{"formula": "C15 Mg2Th", "case": "Th-site La (La_Th), substituted fraction x = 1/8", "xc": "TM", "density of states within about 0.4 eV of the Fermi energy [states/eV per atom]": 0.973}
{"formula": "trigonal Sr3ScTa2O9", "sg": "P-3m1", "case": "Sr-site K (K_Sr) (site 2 of 2), substituted fraction x = 1/6", "xc": "HSE12s", "density of states within about 0.4 eV of the Fermi energy [states/eV per atom]": 0.141}
{"formula": "orthorhombic Ca5InSi2", "sg": "Fmmm", "case": "neutral N interstitial defect (N_i), supercell size: 32 atoms", "xc": "MS0", "density of states within about 0.4 eV of the Fermi energy [states/eV per atom]": 0.507}
{"formula": "tetragonal Zr2AuAg", "sg": "P4mm", "xc": "r²SCAN", "density of states within about 0.4 eV of the Fermi energy [states/eV per atom]": 0.507}
{"formula": "corundum-type V2O3", "case": "O-site Br (Br_O), substituted fraction x = 1/24", "xc": "r²SCAN", "density of states within about 0.4 eV of the Fermi energy [states/eV per atom]": 0.441, "spin polarization P close to the Fermi level [%]": 99.01, "net spin magnetic moment per cell [μB]": 33, "highest spin moment of any atom [μB]": 1.756}
{"formula": "cubic Sc4SeS3", "sg": "Pm-3m", "case": "neutral S-site vacancy (V_S), supercell size: 32 atoms", "xc": "OFR2", "density of states within about 0.4 eV of the Fermi energy [states/eV per atom]": 0.581}
{"formula": "cubic Pd2NiZn", "sg": "Fm-3m", "xc": "GGA-PBEsol", "remark": "doubtful: the average over energy may be far from the value at the Fermi level itself, and can even change the other way", "density of states within about 0.4 eV of the Fermi energy [states/eV per atom]": 1.249, "spin polarization P close to the Fermi level [%]": -44.86}
{"formula": "MnFePt2Ni8", "sg": "C2/m", "xc": "r²SCAN+rVV10", "density of states within about 0.4 eV of the Fermi energy [states/eV per atom]": 0.753, "spin polarization P close to the Fermi level [%]": -59.13, "highest spin moment of any atom [μB]": 3.793, "mixing enthalpy with respect to Cmmm MnPtNi4 and Cmmm FePtNi4 [meV per atom]": -2.721}
{"formula": "trigonal Pt5Se7Te3", "sg": "P3m1", "case": "neutral Pt-site vacancy (V_Pt) (site 1 of 5), supercell size: 45 atoms", "xc": "rev-vdW-DF2", "density of states within about 0.4 eV of the Fermi energy [states/eV per atom]": 0.344}
{"formula": "hexagonal CaRh6As4", "sg": "P-6m2", "xc": "GGA-PBEsol", "density of states within about 0.4 eV of the Fermi energy [states/eV per atom]": 0.465}
{"formula": "CaAu2GaGe", "sg": "P4/nmm", "case": "neutral Ge vacancy, 30-atom cell", "xc": "HISS", "density of states within about 0.4 eV of the Fermi energy [states/eV per atom]": 0.345}
{"formula": "trigonal NbMo3N4", "sg": "P3m1", "xc": "HISS", "density of states within about 0.4 eV of the Fermi energy [states/eV per atom]": 0.256}